Task: estimate the ωB97M-V//PBE0-D3(BJ) result for gaseous Fe(OAc)2.
Answer: ground-state multiplicity 5

Q: What does ωB97M-V//ωB97X-D3(BJ) give for gaseous Fe(CO)3(N2)⁻ (anion of: tricarbonyl(dinitrogen)iron)?
A: The ground-state spin multiplicity (2S + 1) is 2.

Q: What does ωB97M-V//ωB97X-D3(BJ) give for gaseous Te(SiH3)⁺ (cation of: (silyl)tellurium)?
A: The ground-state spin multiplicity (2S + 1) is 3.

Q: What does ωB97M-V//ωB97X-D3(BJ) give for gaseous ZrCl(OMe)⁻ (anion of: chloro(methoxo)zirconium)?
A: The ground-state spin multiplicity (2S + 1) is 2.

Task: estimate the ωB97M-V//ωB97X-D3(BJ) result for gaseous SiPh(OMe)2⁻ (anion of: dimethoxo(phenyl)silicon).
Answer: ground-state spin multiplicity (2S + 1) 1

Q: What does ωB97M-V//ωB97X-D3(BJ) give for gaseous IrOCl4⁻ (anion of: tetrachlorooxoiridium)?
A: The ground-state spin multiplicity (2S + 1) is 3.

Q: What does ωB97M-V//ωB97X-D3(BJ) give for gaseous PdH2⁻ (anion of: palladium dihydride)?
A: The ground-state spin multiplicity (2S + 1) is 2.

Q: What does ωB97M-V//PBE0-D3(BJ) give for gaseous TaF2 (remark: a ground state's spin is unsure)?
A: The ground-state multiplicity is 4.